First-principles data

With r2SCAN, we obtain for a single Y impurity in hydrogenated a-SiC with 42% H (charge state +1, ground-state site in each structural model, averaged over models) (remark: this method missed its lab check; the glass is a bond-switching model) a shortest Y–X distance (X = any atom) of 2.03 Å.